Hf$_{3}$BN (R3m)
functional: r2SCAN
V/N: 15.1 Å³ per atom

Au$_{6}$Ag (P4/mmm)
functional: SevenNet-l3i5 (machine-learned potential)
bulk modulus: 113 GPa

CSi$_{3}$ (P3m1)
functional: LDA
average DOS within approximately ±0.4 eV of the Fermi level: 0.207 states/eV per atom

ordered Hf$_{0.5}$Zr$_{0.5}$Mn$_{2}$ (F$\bar{4}$3m), +1% uniaxial strain along [110]
functional: HSE06
magnetization M: 1.83 Bohr magnetons per atom